Zn3S2Te (space group R3m), neutral O interstitial, 24-atom cell | r2SCAN | maximum host-atom displacement Δr_max 0.555 Å
NiSb2 (space group Pa-3), neutral B interstitial, 24-atom cell | r2SCAN | maximum host-atom displacement Δr_max 0.266 Å
triclinic Sc8RuCu2 (space group P-1), neutral native Sc interstitial, periodic cell with 33 atoms | r2SCAN | maximum host-atom displacement Δr_max 1.483 Å
tetragonal CaLa4Te5 (space group I4/m), neutral native Te interstitial, periodic cell with 30 atoms | r2SCAN | maximum host-atom displacement Δr_max 0.720 Å
triclinic AgGa4Al3 (space group P-1), neutral Al vacancy (10-fold site), periodic cell with 32 atoms | PBEsol (remark: doubtful: the cells may differ in a second way, such as a distortion that only some of them made, so their differences needn't come from the stated change) | maximum host-atom displacement Δr_max 0.587 Å
Mg2Cd4S3Se3 (space group P2/m), neutral F interstitial, 24-atom cell | r2SCAN | maximum host-atom displacement Δr_max 0.810 Å
MgZn3SSe3 (space group P3m1), neutral Li interstitial, 32-atom cell | r2SCAN | maximum host-atom displacement Δr_max 0.106 Å
La3Ag5Zn6 (space group C2/m), neutral C interstitial, 28-atom cell | r2SCAN | maximum host-atom displacement Δr_max 0.812 Å
La8SiBi5 (space group I-4), neutral Si interstitial, 28-atom cell | r2SCAN | maximum host-atom displacement Δr_max 1.071 Å
Ga5AlN2P4 (space group Cm), neutral P-on-Ga antisite (site 5 of 5), 36-atom cell | r2SCAN | maximum host-atom displacement Δr_max 0.251 Å
tetragonal Cu2MnGeSe4 (space group I-42m), neutral Li interstitial, periodic cell with 32 atoms | r2SCAN | maximum host-atom displacement Δr_max 0.097 Å
trigonal Cd5HgSe4Te2 (space group P3m1), neutral O interstitial, periodic cell with 36 atoms | r2SCAN | maximum host-atom displacement Δr_max 1.182 Å
tetragonal KCaAs (space group P4/nmm), neutral K vacancy, periodic cell with 24 atoms | r2SCAN | maximum host-atom displacement Δr_max 0.130 Å
orthorhombic Rh2Cd5 (space group Pbam), neutral Ar interstitial, periodic cell with 28 atoms | r2SCAN | maximum host-atom displacement Δr_max 0.292 Å
triclinic SbP (antimony monophosphide) (space group P-1), neutral O interstitial, periodic cell with 36 atoms | rVV10 | maximum host-atom displacement Δr_max 0.314 Å
tetragonal SrCa3Mg4 (space group P4/mmm), neutral Sr-on-Mg antisite defect, periodic cell with 32 atoms | r2SCAN | maximum host-atom displacement Δr_max 0.199 Å